Simulation summary

According to MS-PBEl, monoclinic RhSi2 (C2/m, No. 12) has a density of electronic states g(E) within roughly 0.4 eV on either side of the Fermi level of 0.261 states/eV per atom.
According to DFT-LDA, a neutral O interstitial in Ca6Al2O (C2/m) (36-atom cell) has a density of electronic states g(E) within roughly 0.4 eV on either side of the Fermi level of 0.679 states/eV per atom.
At the DFT (PBEsol) level, the point defect Ti_{Y} in orthorhombic Mg2YAg (Cmcm, No. 63) (1 in 8) shows a density of electronic states g(E) within roughly 0.4 eV on either side of the Fermi level of 0.679 states/eV per atom, a spin polarisation of the electronic states near the Fermi level of 5.70 % and a maximum site-projected spin moment of 1.203 μ_B.
According to HSE06 hybrid DFT, a neutral Te vacancy (site 4 of 4) in ZnIn5Te8 (C2) (28-atom cell) has a density of electronic states g(E) within roughly 0.4 eV on either side of the Fermi level of 0.040 states/eV per atom.
At the TM level, tetragonal MgLaPt (P4/nmm, No. 129) shows a density of electronic states g(E) within roughly 0.4 eV on either side of the Fermi level of 0.691 states/eV per atom.
At the DFT (PBEsol) level, the point defect Rh_{Si} in cubic trimanganese silicide (Fm-3m, No. 225) (1 in 8) (remark: doubtful) shows a density of electronic states g(E) within roughly 0.4 eV on either side of the Fermi level of 1.038 states/eV per atom, a spin polarisation of the electronic states near the Fermi level of 51.74 %, a total spin moment m_s of the cell of 8.192 μ_B and a maximum site-projected spin moment of 2.097 μ_B.
At the HSE06 hybrid DFT level, the point defect Pt_{Pd} in tetragonal MgPd2Cu (P4/mmm, No. 123) (1 in 16) shows a density of electronic states g(E) within roughly 0.4 eV on either side of the Fermi level of 0.180 states/eV per atom.
At the HSE06 hybrid DFT level, the point defect Sb_{Fe} in tetragonal FeIn2O4 (I4_1/amd, No. 141) (1 in 4) shows a density of electronic states g(E) within roughly 0.4 eV on either side of the Fermi level of 0.072 states/eV per atom, a spin polarisation of the electronic states near the Fermi level of -13.91 %, a total spin moment m_s of the cell of 11.92 μ_B and a maximum site-projected spin moment of 3.492 μ_B.